Simulation summary

IrOsSc2 in Fm-3m
functional: r2SCAN meta-GGA
Drude plasma frequency: 7.18 eV
root-mean-square Fermi velocity: 8.44 ×10⁵ m/s
product of electrical resistivity ρ and carrier mean free path λ: 8.56 ×10⁻¹⁶ Ω m²

ordered Ba0.375Sr0.5Ca0.125 in Immm
functional: r2SCAN meta-GGA
magnetic moment: 0.0 μB/atom

Zn2AsCl in I-42d
functional: r2SCAN meta-GGA
conduction-band effective mass: 0.18 m₀

OsRuSrP2 in I-4m2
functional: r2SCAN meta-GGA
enthalpy of formation: -0.9 eV per atom

Zn2Co6CN in P4/mmm
functional: r2SCAN meta-GGA
highest pure quadrupole resonance frequency of nitrogen: 0.038 MHz

ordered Ag2Te0.75Se0.25 in P1
functional: r2SCAN meta-GGA
m_e* at 18° from c: 0.13 m₀
effective mass m_n* for electrons 27° away from the a axis: 0.31 m₀
effective mass m_n* for electrons 19° away from [1−10]: 0.49 m₀

Sc5RbS8 in C2/m
functional: r2SCAN meta-GGA
electron effective mass m_e* along the b direction: 0.80 m₀
effective mass m_n* for electrons 2° away from the a axis: 1.4 m₀
m_e* at 2° from the ab-plane normal: 4.3 m₀

Ba2NiCuAs2 in P-6m2
functional: r2SCAN meta-GGA
number of electrons in occupied 5p states per Ba atom: 6.0
occupied Ba 5p band centre relative to E_F: -13.43 eV
number of electrons in occupied 3d states per Ni atom: 9.0
occupied Ni 3d band centre relative to E_F: -1.18 eV
number of electrons in occupied 3d states per Cu atom: 9.8
occupied Cu 3d band centre relative to E_F: -2.76 eV

BiZn2Rh5La2 in P4/mbm
functional: r2SCAN meta-GGA
ρλ product along the least favorable axis: 30.3 ×10⁻¹⁶ Ω m²

InAu2Hf2 in P4_2/mnm
functional: r2SCAN meta-GGA
electric field gradient (EFG) V_zz at indium nuclei: 3.77 ×10²¹ V/m²
quadrupole asymmetry parameter for indium: 0.00
magnitude of the In quadrupole coupling constant: 70.4 MHz
highest pure quadrupole resonance frequency of indium: 11.7 MHz

C7H12Li2O11S in P-1
functional: r2SCAN+rVV10
stiffness coefficient c45: 2.8 GPa
stiffness coefficient c46: -3.8 GPa
stiffness coefficient c56: -2.1 GPa

Sc5Ni4Au in P4/mmm
functional: r2SCAN meta-GGA
CIELAB lightness: 64
a* (CIELAB colour): 5
b* coordinate in CIELAB colour space: -2
colour coordinate C* (CIELAB): 6

AgTlLi2Cl6 in R3
functional: r2SCAN shifted to the HSE06 gap
calculated energy difference ΔE (absorption onset minus band gap): 0.20 eV
direct absorption edge (α = 10 μm⁻¹): 2.78 eV
coefficient of direct absorption for 589 nm light: 0.00 per μm
theoretical maximum power conversion efficiency of a 0.5 μm thick solar cell from direct absorption: 12.9 %

Ga3Pt2Mg4 in C2/m
functional: r2SCAN meta-GGA
bare intraband plasma frequency ħω_p: 4.77 eV
lowest of the three principal unscreened plasma energies: 3.91 eV
energy of the lowest plasmon mode: 14.74 eV
plasmonic FOM (−Re ε/Im ε) at 633 nm: 0.40
solar absorptance α_s (opaque): 35 %
visible transmittance T_vis at a film thickness of 10 nm: 24 %

RhMoV2 in Cmcm
functional: r2SCAN meta-GGA
Re ε_r at 633 nm wavelength: -2.4
imaginary permittivity ε″ at 633 nm: 44

MgCrP2O7 in P-1
functional: r2SCAN+U
bulk modulus: 66 GPa